Within r2SCAN+rVV10, dimethylbis(methylcyclopentadienyl)hafnium adsorbed on a full inhibitor layer of (dimethylamino)trimethylsilane (bound by SiMe3(NMe2) → SiC5H14N* + ½ H2; 2.0 per nm²), less one molecule per cell, on bare (110) face of tungsten (1.48 nm² of surface per supercell) (remark: not checked against measurements) is found to have a molecular adsorption energy (negative if bound) of -1.92 eV.
Within HSE06-D3(BJ)//r2SCAN+rVV10, the reaction [C7H7N]H* + Hf(NMe2)4 → [C7H7N]Hf(NMe2)3* + HNMe2 (Hf(NMe2)4 = tetrakis(dimethylamido)hafnium) at a full inhibitor layer of p-toluidine (bound by toluidine + OH* → C7H8N* + H2O; 4.2 per nm²) on amorphous HfO2 surface bearing 6.7 OH groups per nm² (1.19 nm² of surface per supercell) (remark: not checked against measurements; from a constrained structure, not a true saddle; one patch of a glass that a learned potential made) is found to have a TS energy relative to separated reactants of 4.09 eV and an ETS − EIS, with the adsorbed state as initial state (IS) of 4.80 eV.
Within r2SCAN+rVV10, H2 adsorbed on amorphous WO3 with 4.1 OH per nm² (a model of tungsten's native oxide), carrying the product of O-H* + Mo(NtBu)2(NMe2)2 → O-Mo(NtBu)2(NMe2)* + HNMe2 (1.46 nm² of surface per supercell) (remark: not checked against measurements; one patch of a glass that a learned potential made; the precursor's own reaction is doubtful) is found to have a molecular adsorption energy (negative if bound) of -0.11 eV.
The reaction RuO4 → RuO3* + O* (opening one of the surface's Si-Si bonds, with one of its O inserted into a bond of the surface) on Si(100)-(2×1), with one Cl on each dimer atom (1.18 nm² cell) was studied in optB88-vdW//r2SCAN+rVV10 (remark: not checked against measurements; a structure isn't fully relaxed; the product isn't quite the equation's), where its ΔEr for forming the adsorbed products from the non-interacting reactants equals -3.74 eV.
The reaction HfCp(NMe2)3 → Hf(C5H5)(NMe2)2* + NMe2* (with further changes of bonds; HfCp(NMe2)3 = (cyclopentadienyl)tris(dimethylamido)hafnium) on amorphous InGaZnO4 with 6.9 OH per nm² (1.16 nm² cell, gas at 10 Pa) was studied in transition-state theory on rev-vdW-DF2//r2SCAN+rVV10 (remark: this method missed its lab check on sticking probabilities; a lower path may exist; crowded by its periodic images; one patch of a glass that a learned potential made; other bonds change too; the product can fall back, so it assumes a further step that takes 1 s; the slab has a lower form; with estimated vibrations), where its log10 of the site-normalised net rate (s⁻¹) at 150 °C, parallel reactions not considered equals -9.5, its log10 of the site-normalised net rate (s⁻¹) at 250 °C, parallel reactions not considered equals -7.7, its log10 of the site-normalised net rate (s⁻¹) at 350 °C, parallel reactions not considered equals -8.8 and its log10 of the site-normalised net rate (s⁻¹) at 450 °C, parallel reactions not considered equals -10.2.
Within transition-state theory on ωB97M-V//r2SCAN+rVV10, the reaction O-H* + Si(NCO)4 → O-Si(NCO)3* + HNCO at a full inhibitor layer of (dimethylamino)trimethylsilane (bound by SiMe3(NMe2) + H* → SiC3H9* + C2H7N; 2.8 per nm²) on amorphous SiO2 surface bearing 4.1 OH groups per nm² (1.45 nm² supercell, gas pressure 10 Pa) (remark: not checked against measurements; one patch of a glass that a learned potential made; the slab has a lower form; with estimated vibrations) is found to have a log10 of the site-normalised net rate (s⁻¹) at 150 °C, parallel reactions not considered of -25.1, a log10 of the site-normalised net rate (s⁻¹) at 250 °C, parallel reactions not considered of -21.0 and a log10 of the site-normalised net rate (s⁻¹) at 350 °C, parallel reactions not considered of -18.2.
Within transition-state theory on rev-vdW-DF2//r2SCAN+rVV10, the reaction C3H4F3S* → C3H4F3* + S* at a full inhibitor layer of CF3C2H4SH (bound by CF3C2H4SH → C3H4SF3* + ½ H2; 5.7 per nm²) on bare (0001) face of ruthenium (1.57 nm² of surface per supercell) (remark: r2SCAN+rVV10 missed its lab check on layers' densities and losses; with estimated vibrations) is found to have a forward Arrhenius activation energy at 250 °C of 0.78 eV, a log10 of the first-order rate constant of the forward reaction in s⁻¹ at 250 °C of 5.6 and a log10(r_fwd / s⁻¹) per site at 250 °C, reverse reaction neglected of 5.6.
Within transition-state theory on optB88-vdW//r2SCAN+rVV10 (no better than guessing on published processes), the initial uptake of bis(2,4-dimethylpentadienyl)ruthenium with no inhibitor on bare Ru(0001) vs. a-Al2O3 (7.2 OH/nm²) (at 10 Pa precursor) (remark: r2SCAN+rVV10 missed its lab check on sticking probabilities; first steps on ideal surfaces, not a film's selectivity; one patch of a glass that a learned potential made; the limits are for a further step that takes 1 s or no time; the slab has a lower form; this approach missed its lab check on selectivity; uptake on Al2O3 may be too low; uptake on Ru(0001) may be too high) is found to have a minimum log10 ratio of the uptake rate on Ru(0001) to that on Al2O3 at 150 °C of 0.0 and an upper limit of log10 of the uptake rate on Ru(0001) over that on Al2O3 at 150 °C of 5.7.
The initial uptake of dicarbonyl(cyclopentadienyl)cobalt with no inhibitor on bare Co(0001) versus amorphous SiO2 with 4.1 OH per nm² (precursor at 10 Pa) was studied in transition-state theory on r2SCAN+rVV10 (no better than guessing on published processes) (remark: this method missed its lab check on sticking probabilities; first steps on ideal surfaces, not a film's selectivity; one patch of a glass that a learned potential made; the slab has a lower form; this approach missed its lab check on selectivity; uptake on Co(0001) may be too high; uptake on SiO2 may be too low), where its log10 of the uptake rate ratio of Co(0001) to SiO2 at 150 °C equals 17.9, its log10 of the uptake rate ratio of Co(0001) to SiO2 at 250 °C equals 15.4 and its log10 of the uptake rate ratio of Co(0001) to SiO2 at 350 °C equals 13.6.
Within rev-vdW-DF2//r2SCAN+rVV10, the reaction C3H9OSi* + H* → C3H10OSi at a full inhibitor layer of (dimethylamino)trimethylsilane (bound by SiMe3(NMe2) + H* → SiC3H9* + C2H7N; 2.8 per nm²) on OH-terminated wz-CoO(0001), 5.7 bridge-bonded OH per nm², a model for cobalt's native oxide (1.40 nm² of surface per supercell) (remark: r2SCAN+rVV10 missed its lab check on layers' densities and losses; this method nearly closes the oxide's gap) is found to have a heat of reaction at the DFT energy level (ΔE), to adsorbed products of 0.82 eV, an E_rxn, separated final state of 1.68 eV and an energy cost of desorbing the volatile by-product of 0.86 eV.
Within transition-state theory on optB88-vdW//r2SCAN+rVV10, the reaction [C5H7O2]* + Ru(chd)(CO)3 → [C5H7O2]Ru(chd)(CO)2* + CO (Ru(chd)(CO)3 = tricarbonyl(1,3-cyclohexadiene)ruthenium) at a full inhibitor layer of acetylacetone (enol) (bound by Hacac → C5H7O2* + ½ H2; 2.7 per nm²), less one molecule per cell, on bare (111) face of copper (1.48 nm² supercell, gas pressure 10 Pa) (remark: not checked against measurements; from a constrained structure, not a true saddle; with estimated vibrations) is found to have a log10 of the forward rate constant from the adsorbed state (s⁻¹) at 250 °C of 2.0.
Within RPBE//r2SCAN+rVV10, the reaction Hf(NMe2)4 → Hf(NMe2)3* + NMe2* (Hf(NMe2)4 = tetrakis(dimethylamido)hafnium) on bare β-Mo2N(001) (1.44 nm² of surface per supercell) (remark: r2SCAN+rVV10 missed its lab check on barriers; its electronic state is in doubt; r2SCAN+rVV10's magnetism here may be an artefact; the saddle may be that of another motion; the slab has a lower form) is found to have an ETS − EIS, with the adsorbed state as initial state (IS) of 0.72 eV and a TS energy relative to separated reactants of 0.71 eV.
The reaction hexyne → C6H10* (in which the surface's O-H bond parts; hexyne = 3-hexyne) on disordered RuO2 layer on Ru(0001), with 3.8 OH per nm² (a model of ruthenium's native oxide) (1.57 nm² cell) was studied in r2SCAN+rVV10 (remark: this method missed its lab check on barriers; one patch of a glass that a learned potential made; the saddle covers only part of the step), where its ETS − EIS, with the adsorbed state as initial state (IS) equals 1.16 eV and its TS energy relative to separated reactants equals -0.24 eV.
Within transition-state theory on r2SCAN+rVV10, the reaction MoCl5 → MoCl4* + Cl* at a full inhibitor layer of phenylphosphonic acid (bound by PhPO3H2 + OH* → PC6H6O3* + H2O; 3.6 per nm²), less one molecule per cell, on amorphous Al2O3 surface bearing 7.2 OH groups per nm² (1.11 nm² supercell, gas pressure 10 Pa) (remark: not checked against measurements; an unconfirmed saddle; one patch of a glass that a learned potential made; the reference layer relaxed to a lower form; the slab has a lower form; with estimated vibrations) is found to have a log10 of the frequency factor for reaction of the adsorbed molecule in s⁻¹ at 400 °C of 13.0 and a log10 of the forward rate constant from the adsorbed state (s⁻¹) at 400 °C of -2.3.
Tricarbonyl(trimethylenemethane)ruthenium adsorbed on a full inhibitor layer of 1-octanethiol (bound by OctSH → C8H17S* + ½ H2; 5.6 per nm²), less one molecule per cell, on TiN(100) (clean surface) (1.78 nm² of surface per supercell) was studied in transition-state theory on optB88-vdW//r2SCAN+rVV10 (remark: not checked against measurements; its electronic state is in doubt; the reference layer relaxed to a lower form; with estimated vibrations), where its base-10 logarithm of the rate constant for desorption of the intact molecule in s⁻¹ at 150 °C equals 11.4 and its base-10 logarithm of the rate constant for desorption of the intact molecule in s⁻¹ at 250 °C equals 12.6.
Within r2SCAN+rVV10, the reaction [C6H6N]* + HfCl4 → Cl* + [C6H6N]HfCl3 at a full inhibitor layer of aniline (bound by aniline + OH* → C6H6N* + H2O; 3.3 per nm²) on hydroxylated hexagonal La2O3(0001) (10.0 OH/nm²) (1.20 nm² of surface per supercell) (remark: not checked against measurements; in the adsorbed product the ligand only bridges to the surface; other bonds change too; the slab has a lower form; the surface has many forms, and lower ones may exist) is found to have a ΔEr for forming the adsorbed products from the non-interacting reactants of -1.23 eV.
The reaction Si-H* + Hf(NMe2)4 → Si-NMe2* + HfH(NMe2)3 (Hf(NMe2)4 = tetrakis(dimethylamido)hafnium) on (2×1)-reconstructed Si0.5Ge0.5(100) with each dimer atom capped by one H (1.22 nm² supercell, gas pressure 10 Pa) was studied in transition-state theory on r2SCAN+rVV10 (remark: this method missed its lab check on sticking probabilities; an approximate top, which may be no true saddle; one random arrangement of the alloy; with estimated vibrations), where its log10 of the frequency factor for reaction of the adsorbed molecule in s⁻¹ at 250 °C equals 11.3 and its log10 of the forward rate constant from the adsorbed state (s⁻¹) at 250 °C equals 4.2.
Within optB88-vdW//r2SCAN+rVV10, the reaction [C3H4F3S]* + MoO2Cl2 → Cl* + [C3H4F3S]MoO2Cl* at a full inhibitor layer of CF3C2H4SH (bound by CF3C2H4SH → C3H4SF3* + ½ H2; 5.9 per nm²), less one molecule per cell, on bare (110) face of molybdenum (1.54 nm² of surface per supercell) (remark: not checked against measurements; from a constrained structure, not a true saddle; the reference layer relaxed to a lower form; the top may be a constrained point on the way into the layer) is found to have a TS energy relative to separated reactants of 0.70 eV.
Within transition-state theory on r2SCAN+rVV10, MoCl5 adsorbed on a full inhibitor layer of (dimethylamino)trimethylsilane (bound by SiMe3(NMe2) → SiC5H14N* + ½ H2; 1.9 per nm²) on bare cubic TaN(100), distorted (1.54 nm² cell, gas at 10 Pa) (remark: not checked against measurements; its electronic state is in doubt; the ideal slab's distortion is peculiar to this cell; with estimated vibrations) is found to have a base-10 logarithm of the equilibrium fractional coverage of the intact adsorbate at 400 °C, without reactions of 0.0.
Within transition-state theory on rev-vdW-DF2//r2SCAN+rVV10, the reaction Ru(EtCp)(dmpd) → C14H19Ru* + H* (by C-H scission; Ru(EtCp)(dmpd) = (2,4-dimethylpentadienyl)(ethylcyclopentadienyl)ruthenium) on bare C54-phase TiSi2(001) (1.57 nm² supercell, gas pressure 10 Pa) (remark: this method missed its lab check on sticking probabilities; a higher saddle may lie on the way; the slab has a lower form; with estimated vibrations) is found to have a lg of the reactive collision probability at the surface at 250 °C of 0.0.
Within transition-state theory on r2SCAN+rVV10 (no better than guessing on published processes), the initial uptake of tetrakis(dimethylamido)molybdenum with no inhibitor on Ru(0001) with a disordered RuO2 skin carrying 3.8 OH/nm² (standing in for native Ru oxide) relative to amorphous SiO2 carrying 4.1 OH/nm² (at 10 Pa precursor) (remark: this method missed its lab check on sticking probabilities; first steps on ideal surfaces, not a film's selectivity; one patch of a glass that a learned potential made; the slab has a lower form; this approach missed its lab check on selectivity; uptake on SiO2 may be too high; uptake on oxidised Ru may be too high) is found to have a log10 of the uptake rate on oxidised Ru over that on SiO2 at 150 °C of 0.0, a log10 of the uptake rate on oxidised Ru over that on SiO2 at 250 °C of 0.0 and a log10 of the uptake rate on oxidised Ru over that on SiO2 at 350 °C of 0.0.
Within HSE06-D3(BJ)//r2SCAN+rVV10, the reaction O-H* + MoO2Cl2 → O-MoOCl2(OH)* on GaN(0001) slab in which three of every four top gallium atoms carry OH and the fourth carries H2O (1.05 nm² of surface per supercell) (remark: not checked against measurements; other bonds change too; the polar slab has an unscreened field; the slab has a lower form) is found to have a ΔEr for forming the adsorbed products from the non-interacting reactants of -1.03 eV.
Within r2SCAN+rVV10, the reaction MoCl5 → MoCl4* + Cl* at a full inhibitor layer of butylphosphonic acid (bound by BuPO3H2 → PC4H10O3* + ½ H2; 4.8 per nm²), less one molecule per cell, on bare (111) face of platinum (1.67 nm² of surface per supercell) (remark: the reference layer relaxed to a lower form) is found to have a partial charge of the reacting Pt atom at the transition state from Bader analysis of 0.04 e, a partial charge of the reacting Mo atom at the transition state from Bader analysis of 2.00 e and a partial charge of the reacting Cl atom at the transition state from Bader analysis of -0.49 e.
The reaction MoCl5 → MoCl5* (between the inhibitors) at a full inhibitor layer of ethanol (bound by EtOH → C2H5O* + ½ H2; 5.4 per nm²) on bare (0001) face of cobalt (1.47 nm² of surface per supercell) was studied in r2SCAN+rVV10 (remark: not checked against measurements; the adsorbed precursor is ionized, so this holds only at about one per cell; the inhibitors move aside, over an unknown barrier; the top may be a constrained point on the way into the layer), where its ETS − EIS, with the adsorbed state as initial state (IS) equals 0.39 eV.
Within r2SCAN+rVV10, the reaction Cl* + Hf(NEtMe)4 → NEtMe* + HfCl(NEtMe)3 (Hf(NEtMe)4 = tetrakis(ethylmethylamido)hafnium) on (0001) face of beta-Si3N4 with a mixed termination of 6.0 Cl and 6.0 NH per square nanometre (1.50 nm² of surface per supercell) is found to have a dTS(Hf–Cl) of the bond formed in the reaction of 2.68 Å, a dTS(N–Si) of the bond formed in the reaction of 2.41 Å, a Cl–Si separation at the saddle point for the bond that breaks of 2.34 Å, a Hf–N separation at the saddle point for the bond that breaks of 2.30 Å, a lower bound on the imaginary frequency of the transition state of 91 cm^-1 and a zero-point energy difference between the transition state and the separated reactants of 0.13 eV.
The reaction Co(CO)2(C5H4)* + H2 → Co(CO)(C5H4)(H2)* + CO (with the co-reactant's H-H bond parted) on Cu2O(100) with 5.6 bridging OH per nm² (a model of copper's native oxide), carrying the product of CoCp(CO)2 → C7H4CoO2* + H* (by C-H scission) (1.43 nm² supercell, gas pressure 10 Pa) was studied in transition-state theory on r2SCAN+rVV10 (remark: not checked against measurements; the precursor's own reaction is doubtful; with estimated vibrations), where its Arrhenius-form activation energy for release of the gaseous product from the surface at 250 °C equals 0.17 eV, its base-10 logarithm of the Arrhenius A factor for release of the gaseous product from the surface, in s⁻¹, at 250 °C equals 14.2 and its log10 k_des (k_des in s⁻¹) for the gaseous product at 250 °C equals 12.6.
Within rev-vdW-DF2//r2SCAN+rVV10, the reaction Ru(tmm)(CO)3 → Ru(tmm)(CO)2* + CO (Ru(tmm)(CO)3 = tricarbonyl(trimethylenemethane)ruthenium) at a full inhibitor layer of ethanol (bound by EtOH + OH* → C2H5O* + H2O; 3.4 per nm²), less one molecule per cell, on amorphous MoO3 with 4.1 OH/nm² (model of the native oxide on Mo) (1.46 nm² of surface per supercell) (remark: not checked against measurements; from a constrained structure, not a true saddle; one patch of a glass that a learned potential made) is found to have a TS energy relative to separated reactants of 0.98 eV, an ETS − EIS, with the adsorbed state as initial state (IS) of 1.54 eV and an ETS(inhibited) − ETS(uninhibited), each at its best site of 0.12 eV.
Methoxo(methyl)bis(methylcyclopentadienyl)hafnium adsorbed on 4H-SiC(0001) slab with every top-layer silicon atom terminated by one OH group (0.98 nm² supercell, gas pressure 10 Pa) was studied in transition-state theory on rev-vdW-DF2//r2SCAN+rVV10 (remark: not checked against measurements; on the hexagonally stacked one of this polytype's two terraces), where its base-10 logarithm of the equilibrium fractional coverage of the intact adsorbate at 250 °C, without reactions equals -9.0.
The reaction O-[C3H9Si]* + Ru(EtCp)2 → O-Ru(EtCp)* + [C3H9Si]EtCp (Ru(EtCp)2 = bis(ethylcyclopentadienyl)ruthenium) at a full inhibitor layer of (dimethylamino)trimethylsilane (bound by SiMe3(NMe2) + H* → SiC3H9* + C2H7N; 2.8 per nm²), less one molecule per cell, on hydroxylated wurtzite ZnO(0001), with 5.6 bridging OH per nm² (1.44 nm² cell) was studied in optB88-vdW//r2SCAN+rVV10 (remark: not checked against measurements; from a constrained structure, not a true saddle; the polar slab has an unscreened field), where its TS energy relative to separated reactants equals 3.72 eV and its ETS − EIS, with the adsorbed state as initial state (IS) equals 4.93 eV.